crystal, case, method, remark, result
"SiMe2(NMe2)2 adsorbed on bare α-quartz SiO2(0001), closed by siloxane bridges", 0.70 intact molecules per nm², HSE06-D3//r2SCAN+rVV10, not checked against measurements, ΔE_ads (negative means binding) -0.59 eV
"MeSH adsorbed on Ru(0001), with a quarter layer of O in hcp hollows (2×2)", 0.99 intact molecules per nm², r2SCAN+rVV10, not checked against measurements, ΔE_ads (negative means binding) -1.65 eV
"EtSH adsorbed on Si(100)-(2×1), with one H on each dimer atom", 0.85 intact molecules per nm², ωB97M-V//r2SCAN+rVV10, not checked against measurements, ΔE_ads (negative means binding) -0.36 eV
Si(OEt)4 adsorbed on bare Ir(111), "coverage 0.98 per nm², intact", rev-vdW-DF2, the same calculation in r2SCAN+rVV10 missed its lab check, ΔE_ads (negative means binding) -1.25 eV
BF3 on β-Si3N4(0001) with surface coverages of 6.0 NH2/nm² and 6.0 NH/nm², 0.67 intact molecules per nm², HSE06-D3//r2SCAN+rVV10, not checked against measurements, ΔE_ads (negative means binding) -1.44 eV
Mo(PhEt)2 adsorbed on Mo(110) precovered with 4.6 CN per nm², "1.75 nm² cell, PhEt: ethylbenzene", RPBE//rev-vdW-DF2, the same calculation in rev-vdW-DF2 missed its lab check on clean surfaces, "binding energy to the surface (negative if bound) 1.07 eV; change in adsorbate binding energy from the clean surface (positive = weakened, negative = strengthened) 0.85 eV"
"SiCl4 adsorbed on aminated monoclinic HfO2(001), with 3.8 bridging NH2 and 3.8 bridging OH per nm²", "coverage 0.95 per nm², intact", ωB97M-V//r2SCAN+rVV10, "not checked against measurements; the surface is metastable, as it has a lower form", ΔE_ads (negative means binding) -1.50 eV
"WOCl4 adsorbed on the hydroxylated (0001) surface of α-Al2O3, with 15.3 bridging OH groups per nm²", 0.73 intact molecules per nm², HSE06-D3//r2SCAN+rVV10, not checked against measurements; a bond of the surface opens, ΔE_ads (negative means binding) -1.31 eV